{"compound": "Zr2AuAg", "space_group": "P4mm", "method": "TM", "volume per atom [A^3/atom]": 20}
{"compound": "GeSi₃O₈", "space_group": "C2/m", "method": "rigid-ion Morse (force field)", "volume per atom [A^3/atom]": 9}
{"compound": "InPS₂Se₂", "space_group": "C2", "method": "r2SCAN meta-GGA", "volume per atom [A^3/atom]": 27}
{"compound": "HfVAl₂", "space_group": "I4/mmm", "method": "DFT (PBEsol)", "volume per atom [A^3/atom]": 16}